DD-RSH-CAM gives C4H12Br4FeP (space group F-43m) a largest local magnetic moment (spin contribution) of 4.312 Bohr magnetons. HSE06 predicts that CuGeF4 (space group C2/c) (at 6 GPa) has a largest local magnetic moment (spin contribution) of 0.824 Bohr magnetons.